DFT-PBEsol predicts that the lead zinc telluride Pb$_3$Zn$_2$Te$_5$ (R$\bar{3}$m, rhombohedral) has an average DOS within approximately ±0.2 eV of the Fermi level of 0.124 states/eV per atom.

SCAN+rVV10 gives Hg$_2$MgSSe$_2$ (P$\bar{3}$m1, trigonal) a mean atomic volume of 21.6 A^3/atom.